| formula | symmetry | system | observed | theory | result |
|---|---|---|---|---|---|
| B1 KF | - | gap: G0W0 | exciton binding energy 900 meV (Frenkel exciton) | the Bethe-Salpeter equation (on r2SCAN's bands) | lowest singlet exciton binding energy from the Bethe–Salpeter equation 1.778 eV; first bright exciton energy above S_1 0.000 meV; total oscillator strength f_tot of the first bright exciton 7.91 per nm³; lowest bright exciton oscillator strength for optimally polarised light 7.9 per nm³; exciton singlet–triplet splitting 217.7 meV |
| Cs2SrO4 | I-42d, No. 122 | gap: G0W0 | - | the Bethe-Salpeter equation (on r2SCAN's bands) | lowest singlet exciton binding energy from the Bethe–Salpeter equation 2.017 eV; first bright exciton energy above S_1 0.000 meV; total oscillator strength f_tot of the first bright exciton 0.17 per nm³; lowest bright exciton oscillator strength for optimally polarised light 0.3 per nm³; exciton singlet–triplet splitting 939.4 meV |
| AlCsI4 | I-4, No. 82 | gap: HSE06 | - | the Bethe-Salpeter equation (on r2SCAN's bands) | lowest singlet exciton binding energy from the Bethe–Salpeter equation 1.335 eV; first bright exciton energy above S_1 335 meV; total oscillator strength f_tot of the first bright exciton 0.46 per nm³; lowest bright exciton oscillator strength for optimally polarised light 1.4 per nm³; exciton singlet–triplet splitting 281.6 meV |
| Be2LiNa2KF8 | P-3m1, No. 164 | - | - | the Bethe-Salpeter equation (on r2SCAN's bands) | lowest singlet exciton binding energy from the Bethe–Salpeter equation 1.928 eV; first bright exciton energy above S_1 0.000 meV; energy of the first non-dark singlet exciton relative to the lowest singlet 0.000 meV; total oscillator strength f_tot of the first bright exciton 2.20 per nm³; lowest bright exciton oscillator strength for optimally polarised light 3.3 per nm³; exciton singlet–triplet splitting 245.8 meV |
| MgSiF6 | R-3, No. 148 | - | - | the Bethe-Salpeter equation (on r2SCAN's bands) | lowest singlet exciton binding energy from the Bethe–Salpeter equation 1.937 eV; first bright exciton energy above S_1 602 meV; total oscillator strength f_tot of the first bright exciton 1.81 per nm³; lowest bright exciton oscillator strength for optimally polarised light 2.7 per nm³ |
| AlTlRb2F6 | F-43m, No. 216 | - | - | the Bethe-Salpeter equation (on r2SCAN's bands) | lowest singlet exciton binding energy from the Bethe–Salpeter equation 1.757 eV; first bright exciton energy above S_1 0.000 meV; total oscillator strength f_tot of the first bright exciton 14.15 per nm³; lowest bright exciton oscillator strength for optimally polarised light 14.1 per nm³; exciton singlet–triplet splitting 1164.4 meV |
| ZnLi2B2O5 | P2_1, No. 4 | - | - | the Bethe-Salpeter equation (on r2SCAN's bands) | lowest singlet exciton binding energy from the Bethe–Salpeter equation 0.734 eV; energy of the first non-dark singlet exciton relative to the lowest singlet 0.000 meV; exciton singlet–triplet splitting 309.7 meV |
| Ba3Hf2ZrO9 | P-3m1 | - | - | the Bethe-Salpeter equation (on r2SCAN's bands) | lowest singlet exciton binding energy from the Bethe–Salpeter equation 0.408 eV; energy of the first non-dark singlet exciton relative to the lowest singlet 1 meV; exciton singlet–triplet splitting 90.1 meV |
| BePO2F3 | Ima2, No. 46 | - | - | the Bethe-Salpeter equation (on r2SCAN's bands) | lowest singlet exciton binding energy from the Bethe–Salpeter equation 2.379 eV; first bright exciton energy above S_1 0.000 meV; total oscillator strength f_tot of the first bright exciton 0.15 per nm³; lowest bright exciton oscillator strength for optimally polarised light 0.5 per nm³; exciton singlet–triplet splitting 434.2 meV |
| Cs2N3Br | I4/mmm, No. 139 | gap: G0W0 | - | the Bethe-Salpeter equation (on r2SCAN's bands) | lowest singlet exciton binding energy from the Bethe–Salpeter equation 2.955 eV; first bright exciton energy above S_1 2445 meV; energy of the first non-dark singlet exciton relative to the lowest singlet 2445 meV; exciton singlet–triplet splitting 1054.1 meV |
| WAlLuO6 | P312, No. 149 | - | - | the Bethe-Salpeter equation (on r2SCAN's bands) | lowest singlet exciton binding energy from the Bethe–Salpeter equation 1.042 eV; exciton singlet–triplet splitting 464.4 meV |
| quartz-type BPO4 | P3_121, No. 152 | gap: HSE06 | - | the Bethe-Salpeter equation (on r2SCAN's bands) | lowest singlet exciton binding energy from the Bethe–Salpeter equation 1.143 eV; exciton singlet–triplet splitting 418.9 meV |
| BeO | Cmc21 | - | BeO (wurtzite, P63mc): exciton binding energy 175 meV, or 0.175 eV | the Bethe-Salpeter equation (on r2SCAN's bands) | lowest singlet exciton binding energy from the Bethe–Salpeter equation 0.764 eV; first bright exciton energy above S_1 0.000 meV; total oscillator strength f_tot of the first bright exciton 3.35 per nm³; lowest bright exciton oscillator strength for optimally polarised light 10.1 per nm³ |
| Li2SiF6 | P312, No. 149 | - | - | the Bethe-Salpeter equation (on r2SCAN's bands) | lowest singlet exciton binding energy from the Bethe–Salpeter equation 2.209 eV; first bright exciton energy above S_1 0.000 meV; energy of the first non-dark singlet exciton relative to the lowest singlet 0.000 meV; total oscillator strength f_tot of the first bright exciton 0.14 per nm³; lowest bright exciton oscillator strength for optimally polarised light 0.2 per nm³; exciton singlet–triplet splitting 372.9 meV |
| CdCO3 | R32, No. 155 | gap: HSE06 | - | the Bethe-Salpeter equation (on r2SCAN's bands) | lowest singlet exciton binding energy from the Bethe–Salpeter equation 1.248 eV; first bright exciton energy above S_1 177 meV; total oscillator strength f_tot of the first bright exciton 0.13 per nm³; lowest bright exciton oscillator strength for optimally polarised light 0.4 per nm³; exciton singlet–triplet splitting 292.8 meV |
| NaGe2N3 | Cmc2_1, No. 36 | - | - | the Bethe-Salpeter equation (on r2SCAN's bands) | lowest singlet exciton binding energy from the Bethe–Salpeter equation 0.176 eV; first bright exciton energy above S_1 0.000 meV; energy of the first non-dark singlet exciton relative to the lowest singlet 0.000 meV; total oscillator strength f_tot of the first bright exciton 0.33 per nm³; lowest bright exciton oscillator strength for optimally polarised light 1.0 per nm³ |
| BeLi2F4 | Fd-3m, No. 227 | - | - | the Bethe-Salpeter equation (on r2SCAN's bands) | lowest singlet exciton binding energy from the Bethe–Salpeter equation 2.067 eV; first bright exciton energy above S_1 32 meV; energy of the first non-dark singlet exciton relative to the lowest singlet 32 meV; total oscillator strength f_tot of the first bright exciton 19.59 per nm³; lowest bright exciton oscillator strength for optimally polarised light 19.6 per nm³; exciton singlet–triplet splitting 336.6 meV |
| NaY(CO3)2 | R-3c | gap: HSE06 | - | the Bethe-Salpeter equation (on r2SCAN's bands) | lowest singlet exciton binding energy from the Bethe–Salpeter equation 2.792 eV; first bright exciton energy above S_1 1291 meV; total oscillator strength f_tot of the first bright exciton 1.30 per nm³; lowest bright exciton oscillator strength for optimally polarised light 1.9 per nm³; exciton singlet–triplet splitting 272.3 meV |
| AlLi2NaF6 | Pc, No. 7 | gap: HSE06 | - | the Bethe-Salpeter equation (on r2SCAN's bands) | lowest singlet exciton binding energy from the Bethe–Salpeter equation 1.863 eV; energy of the first non-dark singlet exciton relative to the lowest singlet 0.000 meV; exciton singlet–triplet splitting 206.0 meV |
| AgPS3 | C2/m | gap: HSE06 | - | the Bethe-Salpeter equation (on r2SCAN's bands) | lowest singlet exciton binding energy from the Bethe–Salpeter equation 0.421 eV; exciton singlet–triplet splitting 84.5 meV |
| AlLiK2F6 | P6_3mc, No. 186 | - | - | the Bethe-Salpeter equation (on r2SCAN's bands) | lowest singlet exciton binding energy from the Bethe–Salpeter equation 1.454 eV; first bright exciton energy above S_1 192 meV; energy of the first non-dark singlet exciton relative to the lowest singlet 16 meV; total oscillator strength f_tot of the first bright exciton 0.18 per nm³; lowest bright exciton oscillator strength for optimally polarised light 0.3 per nm³; exciton singlet–triplet splitting 111.5 meV |
| rhombohedral YOF | - | - | - | the Bethe-Salpeter equation (on r2SCAN's bands) | lowest singlet exciton binding energy from the Bethe–Salpeter equation 1.255 eV; first bright exciton energy above S_1 329 meV; total oscillator strength f_tot of the first bright exciton 0.15 per nm³; lowest bright exciton oscillator strength for optimally polarised light 0.5 per nm³; exciton singlet–triplet splitting 85.7 meV |
| LiBO2 | I-42d | - | - | the Bethe-Salpeter equation (on r2SCAN's bands) | lowest singlet exciton binding energy from the Bethe–Salpeter equation 0.669 eV; first bright exciton energy above S_1 571 meV; exciton singlet–triplet splitting 73.0 meV |
| Rb3CdInCl6 | R-3c | - | - | the Bethe-Salpeter equation (on r2SCAN's bands) | lowest singlet exciton binding energy from the Bethe–Salpeter equation 1.137 eV; first bright exciton energy above S_1 49 meV; energy of the first non-dark singlet exciton relative to the lowest singlet 49 meV; exciton singlet–triplet splitting 1220.4 meV |
| Ba2Cl4O4 | Pmn2_1, No. 31 | gap: HSE06 | - | the Bethe-Salpeter equation (on r2SCAN's bands) | lowest singlet exciton binding energy from the Bethe–Salpeter equation 1.706 eV |
| InSBr | P2_1/c, No. 14 | - | - | the Bethe-Salpeter equation (on r2SCAN's bands) | lowest singlet exciton binding energy from the Bethe–Salpeter equation 0.306 eV |
| MgHfF6 | Fm-3m | - | - | the Bethe-Salpeter equation (on r2SCAN's bands) | lowest singlet exciton binding energy from the Bethe–Salpeter equation 3.579 eV; first bright exciton energy above S_1 733 meV; total oscillator strength f_tot of the first bright exciton 0.54 per nm³; lowest bright exciton oscillator strength for optimally polarised light 0.5 per nm³; exciton singlet–triplet splitting 331.0 meV |
| zinc blende MgS | - | - | - | the Bethe-Salpeter equation (on r2SCAN's bands) | lowest singlet exciton binding energy from the Bethe–Salpeter equation 0.283 eV; first bright exciton energy above S_1 0.000 meV; energy of the first non-dark singlet exciton relative to the lowest singlet 0.000 meV; total oscillator strength f_tot of the first bright exciton 4.40 per nm³; lowest bright exciton oscillator strength for optimally polarised light 4.4 per nm³; exciton singlet–triplet splitting 35.4 meV |
| Al2Si4O11 | P1 | - | - | the Bethe-Salpeter equation (on r2SCAN's bands) | lowest singlet exciton binding energy from the Bethe–Salpeter equation 0.942 eV; exciton singlet–triplet splitting 143.3 meV |
| beta-TaLi3O4 | - | - | - | the Bethe-Salpeter equation (on r2SCAN's bands) | lowest singlet exciton binding energy from the Bethe–Salpeter equation 1.418 eV; first bright exciton energy above S_1 0.000 meV; energy of the first non-dark singlet exciton relative to the lowest singlet 0.000 meV; total oscillator strength f_tot of the first bright exciton 0.10 per nm³; lowest bright exciton oscillator strength for optimally polarised light 0.3 per nm³; exciton singlet–triplet splitting 364.0 meV |
| BeLiF3 | P2_1/c, No. 14 | - | - | the Bethe-Salpeter equation (on r2SCAN's bands) | lowest singlet exciton binding energy from the Bethe–Salpeter equation 1.916 eV; first bright exciton energy above S_1 43 meV; energy of the first non-dark singlet exciton relative to the lowest singlet 43 meV; total oscillator strength f_tot of the first bright exciton 1.26 per nm³; lowest bright exciton oscillator strength for optimally polarised light 3.8 per nm³; exciton singlet–triplet splitting 163.0 meV |
| LiPF6 | R-3, No. 148 | - | - | the Bethe-Salpeter equation (on r2SCAN's bands) | lowest singlet exciton binding energy from the Bethe–Salpeter equation 3.240 eV; first bright exciton energy above S_1 874 meV; total oscillator strength f_tot of the first bright exciton 0.17 per nm³; lowest bright exciton oscillator strength for optimally polarised light 0.3 per nm³; exciton singlet–triplet splitting 517.9 meV |